First-principles data

crystal & case & functional & remark & result \\
\hline
Si(100)(2×1) with two F atoms per dimer (one on each Si) & etch step F2(g) → F (on a further Si and a further Si) + F (on a further Si), with the surface's Si-Si parted (the first reaction of F2 near the Sn-Si back bond of (*Si)SnF3; once the site has reacted with 2 F2; Sn in place of the reacting Si atom), simulation cell of 1.18 nm² & r²SCAN+rVV10 & its k-points omit Γ, so the gap may be too wide & highest occupied level of the slab (before the step, relative to vacuum) -7.17 eV; lowest unoccupied level of the slab (before the step, relative to vacuum) -5.54 eV \\
α-quartz SiO2(0001) with 9.7 geminal silanols per nm² & etch step (*O)2SiF2 + Cl2(g) → (*O)SiClF2 + *OCl (Cl2 breaking the Si-O back bond), 1.44 nm² cell & r²SCAN+rVV10 & - & highest occupied level of the slab (before the step, relative to vacuum) -8.17 eV; lowest unoccupied level of the slab (before the step, relative to vacuum) -1.95 eV; change in the cell's outward dipole (at the transition state, from the surface before the step) 0.01 e Å \\